DFT results

DFT-r2SCAN predicts that Ir substituting for V in a sheet of PdV2Te6 (1 in 6) (remark: doubtful: the cells may be in different spin or electronic states, so their differences needn't come from the stated change) has a substitutional energy of -1.9 eV.

DFT-r2SCAN predicts that a C-on-N substitution (site 4 of 5) in AlGaSc3N5 (R3m, No. 160) (site fraction 1/20) has a substitutional energy of 3.9 eV.

r2SCAN+D3(BJ) gives a Sc-on-Y substitution in InZn2Y2 (P4/mbm, No. 127) (site fraction 1/12) a substitutional energy of 0.3 eV.

DFT-PBEsol gives a S-on-O substitution (site 2 of 4) in In3Cu4ScO8 (P2/m, No. 10) (site fraction 1/16) a substitutional energy of 2.6 eV.

DFT-PBEsol predicts that As substituting for V in scheelite-type ScVO4 (I41/a) (1 in 8) has a substitutional energy of 3.6 eV.

DFT-r2SCAN gives a P-on-Cu substitution (4-fold site) in paramelaconite (Cu4O3) (site fraction 1/16) a substitutional energy of -0.7 eV.

MS-PBEl predicts that a Cr-on-Mo substitution (site 2 of 2) in MoTiC (R3m, No. 160) (site fraction 1/8) (remark: doubtful: it includes the strain energy of another functional's geometry) has a substitutional energy of 0.7 eV.

vdW-DF predicts that Ir substituting for Sc in Sc2C (P-3m1) (1 in 18) (remark: doubtful: it includes the strain energy of another functional's geometry) has a substitutional energy of 0.5 eV.

DFT-r2SCAN predicts that a N-on-O substitution (6-fold site) in Nb2Ti2BaO6 (Cmmm, No. 65) (site fraction 1/18) has a substitutional energy of 3.4 eV.

DFT-HSE06 predicts that Sb substituting for Te (next to 1 Cd and 5 Pb) in Pb5CdSe3Te3 (P1) (1 in 6) has a substitutional energy of 1.6 eV.

PET-MAD-S 1.6 (machine-learned potential) predicts that a K-on-La substitution (next to 12 Ge) in IrLa2Ge3 (P6/mmm, No. 191) (site fraction 1/8) has a substitutional energy of 2.0 eV.

PET-OMat-S (machine-learned potential) predicts that a Pb-on-Li substitution (site 1 of 2) in InLi2NaF6 (R3, No. 146) (site fraction 1/8) has a substitutional energy of 3.5 eV.

r2SCAN+rVV10 gives a Li-on-Sn substitution in 1T-tin disulfide (site fraction 1/9) a substitutional energy of 2.7 eV.

DFT-r2SCAN predicts that Ga substituting for Zr in AlB2-type ZrB2 (P6/mmm) (1 in 8) has a substitutional energy of 5.4 eV.

DFT-r2SCAN predicts that a Sn-on-As substitution in Si3As4 (P-43m, No. 215) (site fraction 1/16) has a substitutional energy of 1.1 eV.

AM05 gives a Rb-on-Cs substitution in ZrCs2Br5I (I4mm, No. 107) (site fraction 1/8) (remark: doubtful: it includes the strain energy of another functional's geometry) a substitutional energy of 0.4 eV.

SevenNet-l3i5 (machine-learned potential) predicts that an Y-on-La substitution (8-fold site) in La5Mg4Sr (P4/mmm, No. 123) (site fraction 1/20) (remark: doubtful: it relaxed to a cell whose proportions differ from the given one's by over 8%) has a substitutional energy of 0.0 eV.

PET-OMat-S (machine-learned potential) gives a Li-on-Pd substitution in kotulskite (palladium monotelluride) (P63/mmc, No. 194) (site fraction 1/16) a substitutional energy of -0.7 eV.

rev-vdW-DF2 gives a Sb-on-Se substitution (site 4 of 8) in TiZrHf2Se8 (P1, No. 1) (site fraction 1/16) a substitutional energy of 2.4 eV.

SevenNet-l3i5 (machine-learned potential) gives Os substituting for Ir in Nb2Ir2GaBi (Fdd2) (1 in 8) a substitutional energy of 0.8 eV.

DFT-HSE06 predicts that an Al-on-In substitution (next to 4 S) in In6Se3S5 (R3m, No. 160) (site fraction 1/12) has a substitutional energy of -1.2 eV.

DFT (LDA) gives Mo substituting for Sn in alpha-SnO (P4/nmm) (1 in 16) (remark: doubtful: it includes the strain energy of another functional's geometry) a substitutional energy of 2.7 eV.

DFT-PBEsol gives a Sb-on-Sn substitution in hexagonal SnNi3 (site fraction 1/6) a substitutional energy of 0.2 eV.

DFT-PBEsol predicts that In substituting for Ge (site 1 of 3) in Ge3Si2 (C2/c) (1 in 18) has a substitutional energy of 1.0 eV.

DFT-r2SCAN gives an As-on-O substitution (site 1 of 4) in lanthanum vanadate (P21/c, No. 14) (site fraction 1/16) a substitutional energy of 6.4 eV.

DFT-PBEsol gives a F-on-O substitution (2-fold site) in V5Ba5O14 (P-3m1, No. 164) (site fraction 1/14) (remark: doubtful) a substitutional energy of 0.4 eV.

DFT-r2SCAN predicts that a S-on-Te substitution (next to 4 Ag and 2 Bi) in BiAg3Te4 (C2/m, No. 12) (site fraction 1/12) has a substitutional energy of 0.0 eV.

DFT-r2SCAN gives Li substituting for Pd (next to 4 Ag and 8 Pd) in Pd4Ag (C2/m) (1 in 28) a substitutional energy of -1.0 eV.

DFT-HSE06 gives Hf substituting for Bi in rhombohedral BiFeO3 (R3c) (1 in 6) (remark: doubtful: it includes the strain energy of another functional's geometry) a substitutional energy of -5.8 eV.

r2SCAN-L gives a Ge-on-Al substitution in Al4Ga3Sr (P4/mmm, No. 123) (site fraction 1/16) (remark: doubtful: it includes the strain energy of another functional's geometry) a substitutional energy of 0.5 eV.

PET-OMat-S+D3(BJ) (machine-learned potential) gives a Ga-on-Cd substitution (site 1 of 6) in ZnCd6S2Se5 (R3m, No. 160) (site fraction 1/24) a substitutional energy of 0.2 eV.

r2SCAN+rVV10 gives a N-on-O substitution in MoOBr4 (I4, No. 79) (site fraction 1/5) a substitutional energy of 3.7 eV.